Simulation summary

| formula | symmetry | theory | result |
|---|---|---|---|
| Hf₃AsN₃ | R3m | r2SCAN | crystallographic density D_x 11.01 g/cc; energy above the lowest-energy combination of other phases 91 meV atom⁻¹; cohesive energy E_c 6.80 eV/atom |
| GdY₂Sc₂ZrO₁₂ | Cm | PBE0 | crystallographic density D_x 5.48 g/cc; energy above the lowest-energy combination of other phases 166 meV atom⁻¹ |
| Ba₂LiNaB₁₂Se₂ | C222₁ | r2SCAN | crystallographic density D_x 3.93 g/cc; energy above the lowest-energy combination of other phases 40 meV atom⁻¹; cohesive energy E_c 5.43 eV/atom |
| HfSc₄N₅ | Immm | r2SCAN | crystallographic density D_x 6.25 g/cc; energy above the lowest-energy combination of other phases 6 meV atom⁻¹; cohesive energy E_c 6.83 eV/atom; density of states at the Fermi level 0.13 per eV per atom |
| NH₄Mo₃S₆·NH₃ | Pm | r²SCAN+rVV10 | crystallographic density D_x 3.56 g/cc; energy above the lowest-energy combination of other phases 31 meV atom⁻¹; cohesive energy E_c 4.09 eV/atom; density of states at the Fermi level 0.11 per eV per atom |
| NiRhCu2ZnAl3 | R3m | HSEsol | crystallographic density D_x 7.25 g/cc |
| CrCaBa₂O₆ | Ima2 | r²SCAN+U | crystallographic density D_x 4.73 g/cc; energy above the lowest-energy combination of other phases 51 meV atom⁻¹ |
| Zn₇Si₃O₁₂Te | P4̄3n | r2SCAN | crystallographic density D_x 4.43 g/cc; energy above the lowest-energy combination of other phases 7 meV atom⁻¹; cohesive energy E_c 4.75 eV/atom |
| ThRu3 | P4/mbm | r2SCAN | crystallographic density D_x 12.45 g/cc; energy above the lowest-energy combination of other phases 68 meV atom⁻¹; cohesive energy E_c 6.41 eV/atom; density of states at the Fermi level 0.66 per eV per atom |
| Mo₆Ta₃RbSi₁₈N₃₆ | P6̄ | r2SCAN | crystallographic density D_x 4.43 g/cc; energy above the lowest-energy combination of other phases 12 meV atom⁻¹; cohesive energy E_c 6.06 eV/atom; density of states at the Fermi level 0.11 per eV per atom |
| V₆Ca₁₀O₂₅ | P6̄ | r²SCAN+U | crystallographic density D_x 3.12 g/cc; energy above the lowest-energy combination of other phases -9 meV atom⁻¹ |
| Ca₂RbCs₂F₇ | I4/mmm | r²SCAN+rVV10 | crystallographic density D_x 4.03 g/cc; cohesive energy E_c 4.72 eV/atom |
| ScSiTe3 | R-3 | r²SCAN+rVV10 | crystallographic density D_x 4.96 g/cc; cohesive energy E_c 4.11 eV/atom |
| Cu₆Ca₇NaO₁₂Cl₄ | Amm2 | r²SCAN+rVV10 | crystallographic density D_x 4.23 g/cc; energy above the lowest-energy combination of other phases 28 meV atom⁻¹; cohesive energy E_c 4.80 eV/atom; density of states at the Fermi level 0.11 per eV per atom |
| SnCa₂Se₃ | C2/c | r2SCAN | crystallographic density D_x 4.50 g/cc; energy above the lowest-energy combination of other phases 39 meV atom⁻¹; cohesive energy E_c 4.16 eV/atom |
| Zr₄CsN₅ | R3̄m | r2SCAN | crystallographic density D_x 6.65 g/cc; cohesive energy E_c 6.36 eV/atom; density of states at the Fermi level 0.20 per eV per atom |